At the r2SCAN meta-GGA level, TbCuZn$_2$ [Cmcm, No. 63] shows a density ρ of 8.51 g cm⁻³, a decomposition energy ΔE$_d$ (compound minus competing phases) of 17 meV atom⁻¹ and a DOS at the Fermi level of 0.47 per eV per atom. At the derived from HSE06, and from the study of self-trapping (r2SCAN+rVV10, with the carrier's self-interaction removed), with any spin-orbit correction level, BaSr$_2$I$_6$ [C2/c, No. 15] shows a calculated separation of the self-trapped hole level from the CBM (any SOC correction included in the gap) of 2.74 eV. At the r2SCAN+D4 level, AlGePo [R-3m, No. 166] shows a cell volume per atom of 29.8 Å^3/atom. According to r2SCAN meta-GGA, Zr$_8$V$_{15}$O$_{52}$(AsO$_4$) [R3, No. 146] has a density ρ of 2.93 g cm⁻³, a decomposition energy ΔE$_d$ (compound minus competing phases) of 0 meV atom⁻¹ and an E$_{coh}$ of 6.31 eV per atom. At the r2SCAN meta-GGA level, Zr$_2$TcAu [Fm-3m, No. 225] shows a K$_0$ of 165 GPa. At the r2SCAN meta-GGA level, Fe$_3$Co$_4$ [I4/mmm, No. 139] shows a formation energy of -0.19 eV per atom. At the DFT (PBEsol) level, Zn$_2$AuAlS$_4$ [I-42m, No. 121] shows a K$_0$ of 82 GPa. At the r2SCAN+rVV10 level, Cs$_6$BaBr$_8$ [R-3, No. 148] shows a formation energy of -2.11 eV per atom. According to r2SCAN meta-GGA, the (100) surface of Ac2S3 [Pnma] has an IP of 6.02 eV. At the HSE06 hybrid DFT level, Tb$_2$Zr$_2$O$_7$ [Fd-3m, No. 227] (remark: 4f levels left out) shows a calculated band-gap energy of 4.44 eV. According to r2SCAN meta-GGA, O$_\text{i}$ in Ta$_3$GaC [Cmcm, No. 63] has a binding energy for single-O insertion of 2.66 eV, an excess volume of the cell with one added O atom over the pristine cell of 7.2 Å3 and a total magnetic moment of the cell with one extra O atom relative to the pristine cell of 0.00 μ_B. At the r2SCAN meta-GGA level, Ba$_2$YTi$_3$O$_8$ [P4/mmm, No. 123] shows a density ρ of 5.88 g cm⁻³, a decomposition energy ΔE$_d$ (compound minus competing phases) of 27 meV atom⁻¹, an E$_{coh}$ of 6.52 eV per atom and a DOS at the Fermi level of 0.28 per eV per atom.